At the r2SCAN+rVV10 with HSE06 band edges level, F-43m SiC(110) on C2/m BaBiO3(111) shows an Ev(SiC) - Ev(BaBiO3) of -0.572 eV and an Ec(SiC) - Ec(BaBiO3) of 1.06 eV.

At the r2SCAN+rVV10 with HSE06 band edges level, the P-4m2 AlInAs2 (001) [zincblende (100)]/I-42m Cu2CdGeSe4 (001) heterojunction shows an Ev(AlInAs2) - Ev(Cu2CdGeSe4) of 0.813 eV and an Ec(AlInAs2) - Ec(Cu2CdGeSe4) of 1.38 eV.

At the r2SCAN+rVV10 with HSE06 band edges level, the R-3c NaNO3 (10-14)/I-42d CuGaS2 (110) heterojunction shows an Ev(NaNO3) - Ev(CuGaS2) of -3.09 eV and an Ec(NaNO3) - Ec(CuGaS2) of -0.139 eV.

At the r2SCAN+rVV10 with HSE06 band edges level, P63/mmc InSe(0001) on P4/nmm PbBrF(001) shows an Ev(InSe) - Ev(PbBrF) of 1.90 eV and an Ec(InSe) - Ec(PbBrF) of -0.241 eV.

According to r2SCAN+rVV10 with HSE06 band edges, the F-43m LiZnP (110)/C2/m Sb2AsS2 (20-1) heterojunction has an Ev(LiZnP) - Ev(Sb2AsS2) of -0.0471 eV and an Ec(LiZnP) - Ec(Sb2AsS2) of 1.20 eV.

According to r2SCAN+rVV10 with HSE06 band edges, R-3m Bi2Te3(0001) on Fm-3m KCl(100) has an Ev(Bi2Te3) - Ev(KCl) of 2.07 eV and an Ec(Bi2Te3) - Ec(KCl) of -4.26 eV.

According to r2SCAN+rVV10 with HSE06 band edges, the P21/c Ca3WO6 (10-1)/Fd-3m ZnCr2O4 (110) heterojunction has an Ev(Ca3WO6) - Ev(ZnCr2O4) of -1.39 eV and an Ec(Ca3WO6) - Ec(ZnCr2O4) of -1.02 eV.

According to r2SCAN+rVV10 with HSE06 band edges, the P4/nmm AgLaOS (001)/P4/nmm LaSF (001) heterojunction, fit 2 has an Ev(AgLaOS) - Ev(LaSF) of 2.06 eV and an Ec(AgLaOS) - Ec(LaSF) of 2.10 eV.

At the r2SCAN+rVV10 with HSE06 band edges level, Pnma SrV2O6(100) on P42/nmc ZrO2(101) shows an Ev(SrV2O6) - Ev(ZrO2) of -2.55 eV and an Ec(SrV2O6) - Ec(ZrO2) of -4.04 eV.

According to r2SCAN+rVV10 with HSE06 band edges, the R-3c InBO3 (10-11)/P42/mnm MgTa2O6 (101) heterojunction has an Ev(InBO3) - Ev(MgTa2O6) of -0.447 eV and an Ec(InBO3) - Ec(MgTa2O6) of -0.131 eV.

At the r2SCAN+rVV10 with HSE06 band edges level, F-43m GaP(110) on Fdd2 Au2O3(110), fit 2 shows an Ev(GaP) - Ev(Au2O3) of 0.452 eV and an Ec(GaP) - Ec(Au2O3) of 0.164 eV.

According to r2SCAN+rVV10 with HSE06 band edges, Cmc21 Bi2SiO5(100) on F-43m ZnSe(110) has an Ev(Bi2SiO5) - Ev(ZnSe) of -1.85 eV and an Ec(Bi2SiO5) - Ec(ZnSe) of -0.452 eV.

According to r2SCAN+rVV10 with HSE06 band edges, the P63/mmc AgCoO2 (0001)/Cmcm Ta3N5 (110) heterojunction has an Ev(AgCoO2) - Ev(Ta3N5) of 0.757 eV and an Ec(AgCoO2) - Ec(Ta3N5) of 1.32 eV.

In experiments on the interface of Si with La2O3, the valence band offset is 3 eV (in size, film, XPS) and the conduction band offset is 2.3 eV (in size, film, XPS). At the r2SCAN+rVV10 with HSE06 band edges level, the P-3m1 La2O3 (0001)/Fd-3m Si (111) heterojunction, fit 2 shows an Ev(La2O3) - Ev(Si) of -2.26 eV and an Ec(La2O3) - Ec(Si) of 1.90 eV.

At the r2SCAN+rVV10 with HSE06 band edges level, the P-3m1 Tm2O2S (01-11)/P3221 SiO2 (10-10) heterojunction (remark: 4f levels left out) shows an Ev(Tm2O2S) - Ev(SiO2) of 2.44 eV and an Ec(Tm2O2S) - Ec(SiO2) of -1.30 eV.

At the r2SCAN+rVV10 with HSE06 band edges level, the F-43m ZnSe (110)/Pnma YScO3 (001) heterojunction shows an Ev(ZnSe) - Ev(YScO3) of 1.44 eV and an Ec(ZnSe) - Ec(YScO3) of -2.52 eV.

According to r2SCAN+rVV10 with HSE06 band edges, the P63/mmc SrIn2P2 (0001)/Fd-3m Ge (111) heterojunction has an Ev(SrIn2P2) - Ev(Ge) of -0.291 eV and an Ec(SrIn2P2) - Ec(Ge) of 0.0410 eV.

At the r2SCAN+rVV10 with HSE06 band edges level, the P-421m AgYTe2 (100)/F-43m InP (110) heterojunction shows an Ev(AgYTe2) - Ev(InP) of 0.478 eV and an Ec(AgYTe2) - Ec(InP) of 0.533 eV.

According to r2SCAN+rVV10 with HSE06 band edges, I4/mmm Ba2ZnN2(110) on F-43m AlSb(110) has an Ev(Ba2ZnN2) - Ev(AlSb) of -0.406 eV and an Ec(Ba2ZnN2) - Ec(AlSb) of -0.777 eV.

According to r2SCAN+rVV10 with HSE06 band edges, the I4/mmm Bi2O2Se (103)/P-4m2 InGaP2 (100) [zincblende (110)] heterojunction has an Ev(Bi2O2Se) - Ev(InGaP2) of -0.662 eV and an Ec(Bi2O2Se) - Ec(InGaP2) of -1.49 eV.

According to r2SCAN+rVV10 with HSE06 band edges, Pm-3m Ca3BiN(100) on Pmc21 ScAlN2(010) [wurtzite (10-10)], fit 3 has an Ev(Ca3BiN) - Ev(ScAlN2) of 1.88 eV and an Ec(Ca3BiN) - Ec(ScAlN2) of -1.62 eV.

At the r2SCAN+rVV10 with HSE06 band edges level, the Pm-3m SrTiO3 (100)/Fm-3m NaCl (100) heterojunction shows an Ev(SrTiO3) - Ev(NaCl) of 0.124 eV and an Ec(SrTiO3) - Ec(NaCl) of -3.23 eV.

At the r2SCAN+rVV10 with HSE06 band edges level, P-3m1 SrMg2Bi2(0001) on F-43m AlAs(110) shows an Ev(SrMg2Bi2) - Ev(AlAs) of 1.33 eV and an Ec(SrMg2Bi2) - Ec(AlAs) of -0.0889 eV.

At the r2SCAN+rVV10 with HSE06 band edges level, the Cmc21 Zn2PN3 (100)/P42/mnm SnO2 (100) heterojunction shows an Ev(Zn2PN3) - Ev(SnO2) of 2.48 eV and an Ec(Zn2PN3) - Ec(SnO2) of 3.84 eV.